monoclinic LiGd2RhO6 in P21/c, #14
functional: r2SCAN meta-GGA
bare plasma frequency ω_pl: 0.64 eV
Fermi velocity v_F (rms): 1.01 ×10⁵ m/s
ρ_0λ product: 131 ×10⁻¹⁶ Ω m²
minimum plasma frequency: 0.44 eV
maximum Drude plasma frequency: 0.77 eV
ρλ along the most favorable axis: 92.5 ×10⁻¹⁶ Ω m²

monoclinic La8Co3Zn2 in P2/m, #10
functional: r2SCAN meta-GGA
resistivity × MFP, worst axis: 44.5 ×10⁻¹⁶ Ω m²

MgPt2Zn2 in P4/mbm
functional: r2SCAN meta-GGA
hyperbolic window width: 0.00 eV
average imaginary part of the interband relative permittivity (800–2500 nm): 33

orthorhombic La5Fe2Bi in Fmmm, #69
functional: r2SCAN meta-GGA
average Bader volume of La: 28.7 Å3
average Bader volume of Fe: 27.8 Å3
average Bader volume of Bi: 44.5 Å3